Within r²SCAN+rVV10, the reaction MoO2Cl2 → MoO2Cl* + Cl* at a full inhibitor layer of diethyl sulfide (bound by Et2S → C2H5S* + C2H5*; 2.6 per nm²), less one molecule per cell, on Mo(110) (clean surface) (1.54 nm² supercell) (remark: not checked against measurements; the reference layer relaxed to a lower form) is found to have a reaction energy (from the separated reactants to the adsorbed products) of -5.02 eV. Within ωB97X-D3(BJ), gaseous WOClF3 is found to have a dipole moment of 0.60 D. A surface Zn atom (bonded to 3 O; 1.2 Å below the adsorbate-free surface's top heavy atom) beside intact adsorbed SiMe3(NHSiMe3) on bare amorphous InGaZnO4 (coverage 0.86 per nm²) was studied in HSE06 ΔSCF on r²SCAN+rVV10 geometries (remark: its lab check passed, but had no case like this; one small patch, and a learned potential made the glass; a bond of the surface opens), where its core-level Zn 2p3/2 binding-energy shift (relative to the substrate's own line) equals 0.26 eV. Within DFT (r2SCAN), an O atom (bonded to 1 In and 2 Ga; 2.94 Å from the defect) at an O vacancy holding one H (charge +1; as H on metal; the missing O was bonded to 3 Ga; nearest metals Ga at 1.8 Å, Ga at 2.0 Å, Ga at 2.1 Å, Ga at 2.8 Å and Ga at 3.4 Å) in amorphous mixed oxide of indium, gallium and zinc in the atomic proportions 1:4:1 (remark: not checked against measurements; a learned potential made the glass; without the cell's charged background, about 0.2 eV higher per unit of positive charge; with the core hole its sign may differ) is found to have an initial-state O 1s binding-energy shift (relative to its element's mean in the defect-free film) of 0.11 eV and an initial-state O 1s binding-energy shift (relative to the same atom without the defect) of 0.19 eV. Within HISS, interstitial oxygen in amorphous indium gallium zinc oxide (In:Ga:Zn = 3:2:1) (Fermi energy at EC, chemical potential set by ½O2) (remark: a learned potential made the glass; not checked against measurements, and a related check on crystals missed) is found to have a standard deviation over sites of the formation energy (charge 0) of 0.26 eV and a standard deviation over sites of the formation energy (charge -2) of 0.18 eV. the product complex of the gas-phase silylation ZrCl4 + SiHCl3 → Zr(SiCl3)Cl3 + HCl (singlet) was studied in ωB97X-D3(BJ), where its H-Cl distance (bond that the reaction forms) equals 1.30 Å and its H-Cl Mayer bond order (bond that the reaction forms) equals 0.89. the gas-phase reaction MoCl5(NiPr2) → MoCl5 + NiPr2 was studied in ωB97M-V//PBE0-D3(BJ) (remark: not checked against measurements; unsure, as CCSD(T) disagrees; spin-contaminated), where its bond dissociation enthalpy at 298 K equals 83.8 kJ/mol, its Gibbs energy of reaction at 298 K and 1 bar equals 22 kJ/mol, its Gibbs energy of reaction at 500 K and 1 bar equals -20 kJ/mol and its Gibbs energy of reaction at 700 K and 1 bar equals -61 kJ/mol. Within ωB97M-V//ωB97X-D3(BJ), the electron-induced loss of a singly charged hydrogen cation from gas-phase CdH2 leaving neutral CdH and 2 free electrons (remark: not checked against measurements) is found to have a thermochemical threshold energy at 0 K of 16.57 eV. Within r²SCAN-D4//ωB97X-D3(BJ), the gas-phase DEA reaction SiH2(NH2)2 + e⁻ → SiH(NH2)2 + H⁻ (remark: not checked against measurements) is found to have a thermochemical threshold energy at 0 K of 3.07 eV. Within r²SCAN+rVV10, an isolated TiO2(001) slab of 6 cation layers cleaved from bulk anatase (I41/amd) (2×2 periodicity, peroxide formed by adding 2 O to each face per 57 Å² cell) (remark: not checked against measurements) is found to have a mean bond length of peroxide O bound to 2 cations (at the surface) of 2.09 Å and a mean Bader charge of peroxide O bound to 2 cations (at the surface) of -0.65 e. gaseous HfF4⁺ (doublet, cation of: hafnium tetrafluoride) was studied in ωB97X-D3(BJ), where its zero-point energy equals 0.198 eV, its lowest harmonic wavenumber equals 60 cm-1 and its highest harmonic wavenumber equals 738 cm-1. gaseous Mo(NMe2)2⁻ (quartet, anion of: bis(dimethylamido)molybdenum) was studied in B2GP-PLYP-D3(BJ)//ωB97X-D3(BJ) (remark: spin-contaminated), where its electronic energy of the sextet relative to the quartet equals 0.39 eV.